Calculated properties

Q: What does PBEsol on r2SCAN+rVV10 geometries give for a free-standing (-101) film of 8 cation layers cut from monoclinic (P21/c) Hf0.5Zr0.5O2 (Hf and Zr in alternate planes, with 1 H2O taken up on each face per 35 Å² cell) (remark: not checked against measurements)?
A: The energy above the monoclinic bulk (space group P21/c), with H2O referenced to the free molecule at 0 K is 180.8 meV per cation.

Task: estimate the one-shot HSE06 on r2SCAN+rVV10 orbitals and geometries result for a free-standing ZrO2 slab (parent phase: monoclinic P21/c, orientation: (100), cation layers: 6) (double-sided H2O adsorption, 4 per side per 28 Å² cell) (remark: not checked against measurements).
Answer: energy above the monoclinic bulk (space group P21/c), with H2O referenced to the free molecule at 0 K -171.4 meV per cation

Task: estimate the PBEsol on r2SCAN+rVV10 geometries result for an isolated slab with 4 metal-atom layers built from bulk non-polar Pbcn HfO2 in the (110) orientation (hkl in the 4.9 × 5.7 × 5.2 Å cell setting, 3 H2O/39 Å² adsorbed on each face) (remark: not checked against measurements).
Answer: energy above the monoclinic bulk (space group P21/c), with H2O referenced to the free molecule at 0 K 24.7 meV per cation and parent-crystal ΔE vs. bulk monoclinic (P21/c) 133.1 meV per cation